Simulation summary

Formula  Space group  Case  Theory  Remark  Result
porous carbon-doped oxide (SiCOH) with a methyl-to-silicon ratio of 2:3 (Si27C18O45H54 supercell)  -  reaction Si-O + CH3OH → Si-OCH3 + H-O of one molecule with one Si-O bond, at one 1.62 Å bond picked as typical, with the attacked Si bonded to 3 O and 1 C, and the leaving O to 2 Si at an angle of 150° to the bond  PBE0-D3(BJ) on r²SCAN+rVV10 geometries  barely checked against measurements; the glass is a bond-switching model; probably about 0.2 eV too low, to judge by coupled cluster on molecules  transition-state energy relative to the gas-phase molecule and pristine glass 1.33 eV; activation barrier ΔE‡ referenced to the molecule's most stable precursor state at the bond 1.70 eV
α-aluminium oxide  -  oxygen divacancy (V_O–V_O), net spin 1 μB at charge +3 and 0 μB at charge +2  r2SCAN  one charge is never the lowest (negative U); a lower electronic state was found; the pair isn't bound at some charges; such energies were too low in their lab check  vertical photoluminescence energy for electron capture at charge +3 3.90 eV; vertical photoionisation energy for electron release from charge state +2 6.54 eV; photon energy of vertical emission on hole capture at charge +2, if radiative 0.61 eV; vertical photoionization energy for hole emission from charge state +3 3.25 eV
O2 adsorbate on a tetragonal WSi2(112) slab with Si termination and a pre-existing O adlayer of 12.9 atoms nm⁻²  -  1.24 nm² cell  r²SCAN+rVV10//rev-vdW-DF2  the same calculation in rev-vdW-DF2 missed its lab check on clean surfaces; the surface itself rearranges; the layer rearranges into a higher form than its reference, and a lower one may exist; it may split as it lands; may include a further rebuilding of the surface  chemisorption or physisorption energy (negative if bound) -2.90 eV
zinc-blende BP  F-43m  Y on B's site, neutral, Y relaxed off the site  PBEsol (partly with r²SCAN force constants) + T-matrix  not checked against measurements; from a small supercell, whose images affect the defect strongly  first (lowest) phonon-scattering resonance frequency, from phase shifts, whether sharp or broad 2.1 THz
aqueous Ga(OH)2(H2O)-AsH2 + HF reaction (Ga–As cleavage, GaAs cluster model)  -  6 further explicit waters, etchant at 1 mol/L, a path on which the metal first binds the new group  ωB97M-V/SMD//B3LYP-D4  this method missed its lab check; includes the metal's uptake of water; the metal may hold too few waters  reactant complex (RC) electronic energy relative to infinitely separated reactants -99.2 kJ/mol; electronic energy of transition state 1 (gallium–fluorine bond formation) referenced to the infinitely separated reactants -73.2 kJ/mol; ΔE_elec(separated reactants → IM1, bond unbroken, new metal-bound group other than H2O) -110.3 kJ/mol; relative electronic energy of TS2 (2 H transfers, separated reactants as zero) -23.6 kJ/mol; electronic energy of the second reaction intermediate referenced to the free reactants (before bond cleavage, metal bearing a new non-water ligand) -76.3 kJ/mol; electronic energy of the third transition state (Ga–As bond breaking) with respect to the separated reactants -76.4 kJ/mol
clean (0001) surface of β-Si3N4  -  C atom (in C5HF6O2; bonded to H and 2 C, and to Si of the surface) of reacted hexafluoroacetylacetone (enol) (split into C5HF6O2 (on N and Si) and H (on N)), coverage 0.67 per nm²  HSE06 ΔSCF on r²SCAN+rVV10 geometries  not checked against measurements; the surface is metastable, as it has a lower form; other products may be lower  C 1s XPS chemical shift with respect to gaseous hfacH (C bonded to H and 2 C) -1.53 eV
[Mn(C2H3O2)2(H2O)3]⁰(aq)  -  distorted octahedral, sextet, ligand bound by 3 carboxyl O; ligand, in any protonation state: acetate  B3LYP-D4/C-PCM with no outer waters  -  O–H bond length of the H with the most positive partial charge 0.971 Å; zero-point vibrational energy 452.1 kJ/mol; ligancy of Mn 6
polar orthorhombic Hf0.5Zr0.5O2(001) thin film (space group Pca2_1) with nickel (001) top and bottom electrodes shorted together  -  10 cation planes thick, ordered alloy, fcc Ni strained to fit the film, abrupt single-domain model, polarization counted from cubic fluorite, at the interface that the polarization points toward  r²SCAN+rVV10  not checked against measurements  density of atomic contacts across the interface between film-side Zr and electrode-side Ni 20.8 per nm²; d_min(Zr_film–Ni_electrode) 2.57 Å; average Zr(film)–Ni(electrode) bond length 3.13 Å
hydroxylated monoclinic (-111) ZrO2 with surface densities of 2.3 × 10¹⁴ cm⁻² terminal OH, 2.3 × 10¹⁴ cm⁻² bridging OH and 2.3 × 10¹⁴ cm⁻² H2O  -  C atom (in C2H6In; bonded to 3 H and In; one of 2 alike) of the adsorbed product of the step O-H* + InMe3 → O-InMe2* + CH4, coverage 0.75 per nm²  HSE06 ΔSCF on r²SCAN+rVV10 geometries  its lab check passed, but had no case like this; the product may have lower forms  C 1s core ionization energy (relative to the vacuum level of the surface with no adsorbate, calibrated using one experimental peak) 288.80 eV
amorphous HfO2 with no terminating surface groups  -  reaction HfCl4 → HfCl3* + Cl* (dissociative adsorption), 1.19 nm² cell  HSE06-D3(BJ)//r²SCAN+rVV10  not checked against measurements; includes a rearrangement of the surface; one patch of a glass that a learned potential made  initial-state adsorption energy ΔE_ads (negative if energetically favourable) -3.67 eV
gaseous Ge(NH2)(dmamp)  -  name: amido(1-dimethylamino-2-methyl-2-propoxo)germanium  B2GP-PLYP-D3(BJ)//ωB97X-D3(BJ)  not checked against measurements; the ion is at best metastable; a dipole-bound anion wouldn't show in this basis  electron affinity (adiabatic, anion rearranged) -0.41 eV
alpha-gallia  -  Sr-for-Ga substitution  r2SCAN  -  N_unpaired (q = +3) 0.0; N_unpaired (q = 0) 1; N_unpaired (q = -1) 0.0
gaseous BCl(OEt)  -  name: chloro(ethoxo)boron  binary-encounter-Bethe (BEB) theory on G0W0 levels//ωB97X-D3(BJ)  not checked against measurements  10 eV total electron ionisation (EI) cross-section 0.158 Å²; 12 eV total electron ionisation (EI) cross-section 0.376 Å²; 15 eV total electron ionisation (EI) cross-section 1.44 Å²; 20 eV total electron ionisation (EI) cross-section 4.14 Å²; 30 eV total electron ionisation (EI) cross-section 8.17 Å²; 50 eV total electron ionisation (EI) cross-section 11.6 Å²
clean AlN(10-10)  -  F atom (bonded to B, and to Al of the surface; one of 2 alike) of intact adsorbed BF3, coverage 1.08 per nm²  r²SCAN on r²SCAN+rVV10 geometries  at best metastable, as a reacted form is lower; a bond of the surface opens  ground-state Bader charge of F -0.87 e; final-state partial charge on F from Bader analysis, including the charge of the core hole -0.06 e; change in adsorbate Bader electron population from the ground state to the core-hole state (overestimates electron transfer) 0.18
cubic yttrium(III) oxide  #206  Co-for-Y substitution, charge +2, spin 3, on the Y site with 6 O at a mean 2.28 Å, about C1 symmetry, nucleus: O with 4 Y at 2.20 to 2.37 Å, 5.39 Å from the atom with the most spin  r²SCAN on HSE06 geometries  a lower, rearranged state exists  oxygen-17 quadrupole coupling constant (QCC) 1.17 MHz; net spin within the atom's Voronoi cell 0.083 electrons
orthorhombic antipolar HfO2 (space group No. 61, Pbca) containing barium on 6.25% of its cation sites and charge-balancing oxygen vacancies on 3.12% of its O sites  -  clamped to the polar phase's (001) plane at +2% biaxial strain, in its own lowest orientation, one quasi-random Hf30Ba2O62 cell  r²SCAN+rVV10  -  volume per cation 33.98 Å3; half the trace of the in-plane stress tensor (tensile positive) 4.5 GPa
amorphous InGaZnO4  -  Ga atom (bonded to 4 O; 3.02 Å from the defect) at interstitial H (charge -1; as a hydroxyl; nearest metals Ga at 2.6 Å, Ga at 2.7 Å, In at 2.9 Å, Ga at 3.0 Å and Ga at 3.4 Å)  HSE06 on r²SCAN geometries  such values missed their lab check; a learned potential made the glass; metals trap two of the electrons, and in HSE06 such forms are almost never as stable as charge +1; includes a lasting rearrangement of the glass  ⁷¹Ga quadrupole coupling C_Q (eQV_zz/h) -29.4 MHz
NH3 adsorbed on Rh(111) precovered with hexafluoroacetylacetonate at 1.3 per nm²  -  1.57 nm² cell, hfac: hexafluoroacetylacetonate  r²SCAN+rVV10//rev-vdW-DF2  the same calculation in rev-vdW-DF2 missed its lab check on clean surfaces; the slab's lower magnetic state isn't used; the clean surface's cell may differ in width  adsorption energy penalty vs. the clean surface (positive = weaker binding) -0.54 eV
adsorbate-free Ru(0001)  -  Cl atom (bonded to Si) of intact adsorbed SiMeCl3, coverage 0.99 per nm²  PBEsol ΔSCF on r²SCAN+rVV10 geometries  its lab check passed, but had no case like this; at best metastable, as a reacted form is lower; the hole is probably overscreened in this small cell; a charge-transfer final state, so the main line may lie higher  Cl 2p3/2 binding energy (referenced to the Fermi level, calibrated to one measured line) 200.49 eV
trigonal V2N (divanadium nitride)  #162  Rh-for-vanadium substitution  optB86b-vdW on r²SCAN geometries  not checked against measurements  dissolution energy of Rh with elemental bulk Rh and V as reference states 2.27 eV
tetragonal HfSiO4 (hafnium(IV) silicate)  #141  F–N defect pair (F_O–N_O), charge -1, spin 1/2, about Cs symmetry  PBEsol on HSE06 geometries  this charge is never the stable one  integrated spin density summed over all F sites 0.00 electrons; integrated spin density summed over all Hf sites 0.08 electrons; integrated spin density summed over all N sites 0.07 electrons; integrated spin density summed over all O sites 0.35 electrons; integrated spin density summed over all Si sites 0.50 electrons
GaF3(01-12) surface with one added formula unit of GaF3  -  reaction GaBr* + 2 F* → GaF2Br(g) at the added Ga atom (originally bonded to 6 F), 2.01 nm² cell  RPBE//r²SCAN+rVV10  not checked against measurements  etch product desorption energy 0.86 eV
O_i defect in amorphous In-Ga-Zn oxide, cation ratio In:Ga:Zn = 2:3:1  -  at a site where it rests at charge 0 as a peroxide ion, with O bonded to Ga at 1.90 Å, In at 2.16 Å, and O bonded to Ga at 1.94 Å, Zn at 2.18 Å  DD-PBE0  a learned potential made the glass; not checked against measurements, and a related check on crystals missed; a single hole may be bound too weakly; one site in one model; includes a lasting rearrangement of the glass  transition level ε(0/1-) measured down from the CBM 1.30 eV; transition level ε(1-/2-) measured down from the CBM 2.31 eV; acceptor ionization energy (0/1-) 2.31 eV; transition level ε(1-/2-) measured from the VBM 1.30 eV
zinc blende gallium monophosphide  #216  Cu-for-Ga substitution, charge 0, spin 1, about C3v symmetry, nucleus: P with 1 Cu at 2.27 Å and 3 Ga at 2.34 Å, 2.27 Å from the atom with the most spin  HSE06  sensitive to the k-mesh; rough, as it's sensitive to the k-mesh; the isotropic part lacks core polarization  smallest-magnitude principal value of the ³¹P hyperfine tensor -4.15 MHz; intermediate-magnitude principal value of the ³¹P hyperfine tensor -4.15 MHz; largest-magnitude principal value of the ³¹P hyperfine tensor -18.9 MHz